DFT results

## GaNiY₂ [P4/mmm]
DFT-PBEsol results
ΔHf: -0.5 eV atom⁻¹

## ordered Al₀.₇₅In₀.₂₅P₀.₅As₀.₂₅Sb₀.₂₅ [P1]
LAK results
remark: doubtful: it includes the strain energy of another functional's geometry
ΔHf: -0.5 eV atom⁻¹

## RhVTaTi [F-43m]
DFT-r2SCAN results
ΔHf: -0.4 eV atom⁻¹

## TiTaNbIr [F-43m]
MS1 results
ΔHf: -0.5 eV atom⁻¹

## Cs2Ag2HfS4 [C222]
rev-vdW-DF2 results
ΔHf: -1.2 eV atom⁻¹

## Ti4MoPd3 [P4/mmm]
PET-MAD-S 1.6 (machine-learned potential) results
ΔHf: -0.5 eV atom⁻¹

## TiTa₅CN₅ [P3m1]
DFT-HSE06 results
ΔHf: -1.2 eV atom⁻¹

## ordered Sc₃SiTe₀.₅Se₁.₅ [C2]
PET-MAD-S 1.6 (machine-learned potential) results
ΔHf: -1.5 eV atom⁻¹

## Ga₇NP₆ [R3m]
PET-OMat-S (machine-learned potential) results
ΔHf: -0.3 eV atom⁻¹

## Ga₂CdO₄ [P-42m]
r2SCAN+D4 results
ΔHf: -1.8 eV atom⁻¹
measured: Ga2CdO4 (cubic): formation enthalpy -1355.6 kJ/mol (298 K)

## Mg2LiAlSe4 [Cm]
DFT-PBEsol results
ΔHf: -1.1 eV atom⁻¹

## Al₄Ga₂Sr [Cmmm]
DFT-PBEsol results
ΔHf: -0.2 eV atom⁻¹